Computed values

* In₅GaPAs₅ (P3m1, #156): HSE03 calculated band gap 0.3 eV
* Hf₂TiCN₂ (I4mm, #107), (001)-plane biaxial strain: +1%: MACE-MPA-0 (machine-learned potential) mean atomic volume 11 Å3/atom
* KC (F-43m): DFT (PBEsol) D_calc 1.303 g/cm³, ⟨d_NN⟩ 2.765 angstrom, lattice parameter a 6.387 angstrom, shortest interatomic distance involving K 2.765 angstrom [measured: KC (I41/acd): density = 1.62 g/cm³ (X-ray)]
* Tm4NiGa6Sn6 (Im-3m): DFT (PBE) E_f -0.4 eV atom⁻¹